Within DFT-r2SCAN, β-potassium silanide is found to have a B/G ratio of 1.41, a longitudinal wave speed c_L of 4.25 km s⁻¹, a transverse sound velocity of 2.56 km s⁻¹, an average sound velocity of 2.83 km s⁻¹, a Θ_D of 335 K and a glass limit of κ_lat of 0.82 W/(m K).